Computed values

According to PBEsol, LaPd4Al3 (C2/m) (+1% biaxial strain in the (0001) plane) (remark: doubtful: it relaxed to a cell whose proportions differ from the given one's by over 8%) has a volume of 17.5 Å³ per atom.